Simulation summary

According to BEEF-vdW, neutral antisite nickel on the hafnium sublattice (Ni(Hf)) in hafnium ruthenium nickel silicide HfRuNiSi₂ (space group I4̄m2) (25-atom host supercell, chemical potentials taken from the elemental phases) (remark: doubtful: it includes the strain energy of another functional's geometry) has a defect formation energy of 2.8 eV.
At the PBEsol level, SrRh₂Sn₂ intermetallic (space group P4/nmm) shows a density of states within about 0.2 eV of the Fermi level of 0.540 states/eV per atom, a shear modulus (Hill average) of 29.33 GPa, a Young's modulus (Hill average) of 80.33 GPa, an elastic constant C11 of 136.8 GPa, an elastic constant C12 of 75.36 GPa and an elastic constant C13 of 90.73 GPa.
At the PBEsol level, the yttrium manganese germanide YMnGe (space group P4/nmm) shows a density of states within about 0.2 eV of the Fermi level of 0.719 states/eV per atom, a spin polarisation near the Fermi level of -36.13 %, a shear modulus (Hill average) of 58.11 GPa, a Young's modulus (Hill average) of 145.6 GPa, an elastic constant C11 of 164.5 GPa and an elastic constant C12 of 86.23 GPa.
At the r2SCAN level, the tungsten molybdenum oxide WMoO₆ (space group Pm) (remark: doubtful: it includes the strain energy of another functional's geometry) shows an energy of formation of -2.1 eV per atom.
At the r2SCAN level, a (110)-oriented surface of Ti₅Pd intermetallic (space group P4/mmm) (8.2 Å thick) shows a density of states within about 0.2 eV of the Fermi level of 1.039 states/eV per atom.
At the PET-OMat-S (machine-learned potential) level, the (100) surface of CuSn4 (space group P4/nbm) (6.3 Å film) shows a surface energy of 0.3 J/m².
At the r²SCAN+D3(BJ) level, CuB2C8N8 (space group C2/m) shows a lattice constant a of 13.12 Å, a lattice constant b of 7.256 Å, a lattice constant c of 5.913 Å, a density of 1.734 g/cm³, a mean distance to the nearest neighbour of 1.237 Å and a β of the conventional cell of 93.72 °.
According to r2SCAN, the lutetium indium fluoride Lu₂InF₇ (space group Cmmm) has a volume of 16 Å³ per atom.
According to MACE-MPA-0 (machine-learned potential), Ca₈Mg₃Zn₃ intermetallic (space group Amm2) has a highest zone-centre vibration of the computed cell of 229.2 cm⁻¹ and an energy of mixing from Ca4Mg3 and Ca4Zn3 in the I4/mmm structure of -8.530 meV/atom.
At the HSE06 level, the hafnium titanium germanide HfTiGe (space group P31m) shows a density of states within about 0.4 eV of the Fermi level of 0.416 states/eV per atom.
At the r2SCAN level, Na₂CsH₂F(010) (space group Immm) (11.5 Å thick) shows an electron affinity of 0.5 eV.
At the SOGGA level, CoAg₂Cu intermetallic (space group Pmm2) shows a density of states within about 0.4 eV of the Fermi level of 0.918 states/eV per atom, a spin polarisation near the Fermi level of -66.30 % and a largest spin moment on one atom of 1.723 μB.